With r²SCAN, we obtain for Mn4Ni15Zn (space group #123) a computed band gap of 0.0 eV. Calculations on MgCd3Br8 (space group #166) with r2SCAN+rVV10 yield a computed band gap of 3.5 eV. Calculations on Nb2PtN (space group #63) with r²SCAN yield a computed band gap of 0.0 eV. Calculations on 312 MAX phase Ti3SnC2 with HSE06 yield a computed band gap of 0.0 eV. Calculations on Tl4Si5O12 (space group C2/c) with HSE06 yield a computed band gap of 4.1 eV. Calculations on LaSiP3 (space group #14) with GW (G0W0@r2SCAN) yield a computed band gap of 1.4 eV. Calculations on Li2Sr2ZrS5 (space group #12) with HSE06 yield a computed band gap of 1.7 eV. With HSE06, we obtain for Sc5Te4 (space group I4/m) a computed band gap of 0.0 eV.